Simulation summary

* NbMnAs in P-62m, neutral point defect v_{Mn}, simulation box of 27 atoms: PBEsol (remark: not the ground state; doubtful: the cells may be in different spin or electronic states, so their differences needn't come from the stated change) average DOS within approximately ±0.4 eV of the Fermi level 0.722 states/eV per atom, spin polarization near the Fermi level 2.59 %, net spin magnetisation per cell 7.585 Bohr magnetons, highest spin moment of any atom 1.957 Bohr magnetons
* CaCo3Ga2 in P6/mmm, point defect Sr_{Ca}, 1/6 substitution: PBEsol average DOS within approximately ±0.4 eV of the Fermi level 1.108 states/eV per atom, spin polarization near the Fermi level -53.62 %, net spin magnetisation per cell 13.06 Bohr magnetons, highest spin moment of any atom 0.821 Bohr magnetons
* La4Ge3 in I-43d, neutral point defect v_{La}, simulation box of 28 atoms: r2SCAN (remark: doubtful) average DOS within approximately ±0.4 eV of the Fermi level 0.640 states/eV per atom
* BaPdCu5P2 in P4/mmm: HISS average DOS within approximately ±0.4 eV of the Fermi level 0.143 states/eV per atom
* Ba2YbReO6 in Fm-3m, N substituting for O, 1 in 24: PBEsol (remark: doubtful: the run may have ended in a false, metastable or unconverged electronic or spin state) average DOS within approximately ±0.4 eV of the Fermi level 0.918 states/eV per atom
* Ti2CoAl3 in P63/mmc, point defect Ru_{Co}, x_Ru = 25%: PBEsol average DOS within approximately ±0.4 eV of the Fermi level 0.973 states/eV per atom, spin polarization near the Fermi level 3.15 %, net spin magnetisation per cell 5.578 Bohr magnetons, highest spin moment of any atom 0.531 Bohr magnetons
* SrRhZnIn in R3m, neutral point defect In_{Rh}, simulation box of 32 atoms: PBEsol (remark: doubtful: the average over energy may be far from the value at the Fermi level itself, and can even change the other way) average DOS within approximately ±0.4 eV of the Fermi level 0.567 states/eV per atom
* In2B2As3Sb in Cm, neutral point defect In_{Sb}, simulation box of 48 atoms: PBEsol average DOS within approximately ±0.4 eV of the Fermi level 0.181 states/eV per atom
* Mg5Pt6Al in Immm: PBEsol average DOS within approximately ±0.4 eV of the Fermi level 0.217 states/eV per atom, Voigt–Reuss–Hill shear modulus 74.12 GPa, Young's modulus E in the Hill approximation 190.5 GPa, Poisson's ratio (Voigt–Reuss–Hill average) 0.285, polycrystalline longitudinal elastic wave velocity vl 4.515 km s⁻¹, polycrystalline transverse sound velocity 2.476 km s⁻¹
* HfZrAg2 in P4mm: OFR2 average DOS within approximately ±0.4 eV of the Fermi level 0.531 states/eV per atom
* BaZn3Al4 in P4/mmm, point defect Si_{Al}, 1/16 substitution: r2SCAN average DOS within approximately ±0.4 eV of the Fermi level 0.310 states/eV per atom
* Hf2ZrAgN in P4/mmm, neutral point defect B_{i}, simulation box of 30 atoms: vdW-DF2 average DOS within approximately ±0.4 eV of the Fermi level 0.535 states/eV per atom
* MgPt2Ga in I4/mmm, point defect Zn_{Mg}, 1/8 substitution: mBEEF average DOS within approximately ±0.4 eV of the Fermi level 0.243 states/eV per atom
* ZrCl, neutral Zr vacancy in a sheet, 36-atom cell: r2SCAN average DOS within approximately ±0.4 eV of the Fermi level 0.409 states/eV per atom
* Ba3Sc2ZrO9 in P-3m1, point defect Mg_{Sc}, x_Mg = 25%: PBEsol average DOS within approximately ±0.4 eV of the Fermi level 0.893 states/eV per atom
* Tl2Fe3S4 in C2/m, neutral point defect v_{Tl}, simulation box of 36 atoms: LDA average DOS within approximately ±0.4 eV of the Fermi level 1.011 states/eV per atom, spin polarization near the Fermi level -3.43 %, net spin magnetisation per cell 26.66 Bohr magnetons, highest spin moment of any atom 2.208 Bohr magnetons